Compound & Case & Theory & Remark & Result \\
\hline
hydrogenation of the surface acac ligand to Hacac* by CH3OH*, leaving CH3O*, on Rh(211) & Hacac: acetylacetone (enol), acac: acetylacetonate & optB88-vdW//rev-vdW-DF2 & the same calculation in rev-vdW-DF2 missed its lab check & activation barrier from the separately adsorbed reactants 0.33 eV \\
the gas-phase protolysis MoCl4 + N2H4 → Mo(NH2NH)Cl3 + HCl & - & ωB97X-D3(BJ) & - & Mo-Cl distance (reacting bond in the first reactant) 2.22 Å; Mo-Cl Mayer bond order (reacting bond in the first reactant) 1.12; Hirshfeld charge on the Mo in the first reactant 0.61 e; H-N distance (reacting bond in the second reactant) 1.02 Å; H-N Mayer bond order (reacting bond in the second reactant) 0.99 \\